* BaNiO₂ in Cmcm, #63, +2.4% biaxial (100) strain at constant perpendicular cell length: HSE06 average nearest-neighbor distance 2.084 Å, smallest first-neighbour distance of nickel 1.885 Å, longest Ni–X distance (X = first-shell neighbor) 1.885 Å
* Zn8Si in I4/mmm, on the lattice of Cu8Si: r2SCAN average nearest-neighbor distance 2.522 Å, mean distance d_avg of the 12 nearest atoms from the Zn site 2.537 Å
* D019 Fe₃Ge in P6₃/mmc, #194, uudd state: PBEsol average nearest-neighbor distance 2.481 Å
* Ru₇Ga₃ in C2/m, #12: r2SCAN (remark: doubtful: two programs disagree under PBEsol) average nearest-neighbor distance 2.547 Å
* Sn₂SiGe₂ in R3m, #160, +2.4% biaxial (0001) strain at constant perpendicular cell length: r2SCAN average nearest-neighbor distance 2.570 Å, smallest first-neighbour distance of silicon 2.417 Å, longest Si–X distance (X = first-shell neighbor) 2.643 Å
* Sr₃LiPd₃ in Cmcm, #63, sheared by +1.8% between the [010] and [100] axes: r2SCAN average nearest-neighbor distance 2.873 Å, smallest first-neighbour distance of strontium 3.086 Å, longest Sr–X distance (X = first-shell neighbor) 3.940 Å
* CrTe₂ in C2/m, #12, spiral magnetic structure, 120° turn angle: PBEsol average nearest-neighbor distance 2.656 Å
* HfCuPb in Pnma, #62, +2% biaxial (100) strain at constant perpendicular cell length: r2SCAN average nearest-neighbor distance 2.715 Å, smallest first-neighbour distance of hafnium 2.799 Å, longest Hf–X distance (X = first-shell neighbor) 3.405 Å